Simulation summary

r²SCAN+rVV10 gives initially bare Al(100), after adsorbing 6.3 F per nm² (1.27 nm² cell) (remark: a rebuilt layer, which a real surface needn't reach; from a provisional projection) an ICOHP(F-Al), mean for added F bonded to 2 Al of -4.92 eV and a mean ICOBI per F–Al bond, added F with 2 Al neighbours of 0.37.
r²SCAN+rVV10 predicts that a rearranged configuration of the OH-covered amorphous Al2O3 surface after exchange of 5.4 OH groups per nm² for F (simulation cell with a 1.11 nm² cross-section parallel to the surface) (remark: a rebuilt layer, which a real surface needn't reach; from a provisional projection; one patch of a glass that a learned potential made) has an ICOHP(F-Al), mean for added F bonded to 1 Al of -7.16 eV and a mean ICOBI per F–Al bond, added F with 1 Al neighbours of 0.57.
r²SCAN+rVV10 predicts that AlN (10-10) surface, bare before adsorption, with 4.3 × 10¹⁴ F atoms/cm² adsorbed (simulation cell with a 0.93 nm² cross-section parallel to the surface) (remark: a rebuilt layer, which a real surface needn't reach; from a provisional projection) has an ICOHP(F-Al), mean for added F bonded to 2 Al of -5.18 eV and a mean ICOBI per F–Al bond, added F with 2 Al neighbours of 0.38.